DFT results

Q: What does PBEsol on HSE06 geometries give for the Hᵢ–V_O complex in monoclinic zirconia in P2₁/c (charge -2, spin 1/2, on the O site with 4 Zr at a mean 2.21 Å, about C1 symmetry, nucleus: Zr with 6 O at 2.11 to 2.29 Å, with the most spin) (remark: hardly checked against measurements for such a metal; much of the isotropic part may be the PAW potential's error; the isotropic part is numerically unsure by about 3 MHz; the orbital term is left out, and may be large; the isotropic part lacks core polarization)?
A: The isotropic ⁹¹Zr hyperfine coupling a is 20.7 MHz.